## InGaZnO₄ in a low-density amorphous state at 5.53 g/cm³, O atom (bonded to 2 Ga and 1 Zn; 3.05 Å from the defect) at an O vacancy (charge 0; the missing O was bonded to 2 Ga and 3 Zn; nearest metals Zn at 1.7 Å, Ga at 1.7 Å, Ga at 2.3 Å, Zn at 2.4 Å and Zn at 2.5 Å)
r2SCAN results
remark: not checked against measurements; a learned potential made the glass; with the core hole its sign may differ
O 1s binding energy shift in the initial-state approximation, relative to the O mean in the pristine film: 0.03 eV
initial-state O 1s core-level shift (CLS) from the same atom's binding energy in the pristine structure: 0.24 eV